Simulation summary

diamond-cubic germanium (Fd-3m), substitutional S atom complexed with a substitutional Ga atom, at the measured lattice, charge 0, spin 1/2, about C3v symmetry, nucleus: Ge with 4 Ge at 2.45 to 2.46 Å, 2.45 Å from the atom with the most spin, mean of 6 alike / DFT-HSE06 (remark: the cell is far too small for this state; sensitive to the k-mesh; the isotropic part lacks core polarization) / a_iso(⁷³Ge) -7.12 MHz / anisotropic ⁷³Ge hyperfine coupling constant b (A∥ = a + 2b) -0.45 MHz
rutile GeO2 (P42/mnm), vanadium (V, which isn't a vacancy) on Ge's site, charge 0, spin 1/2, about D2h symmetry, nucleus: Ge with 6 O at 1.87 to 1.91 Å, 3.44 Å from the atom with the most spin, mean of 4 alike / PBEsol on HSE06 geometries (remark: the isotropic part lacks core polarization) / a_iso(⁷³Ge) -0.64 MHz / anisotropic ⁷³Ge hyperfine coupling constant b (A∥ = a + 2b) -0.06 MHz